Computed values

[hybrid DFT (HSE06)] HgZn3S3Te(11-20) surface (space group P3m1, no. 156), film thickness 6.0 Å: valence band maximum below the vacuum level = 6.16 eV
[DFT (PBEsol)] Cd4ZnTe5(0 1 0) surface (space group Cm, no. 8), film thickness 9.0 Å: valence band maximum below the vacuum level = 5.27 eV
[r2SCAN+rVV10] SnGe2(0 0 1) surface (space group Imma, no. 74), H-terminated 12.0 Å slab: valence band maximum below the vacuum level = 4.34 eV
[DFT (r2SCAN)] BeGeN2 (space group Pna21), (100) surface, 7.7 Å film: valence band maximum below the vacuum level = 5.61 eV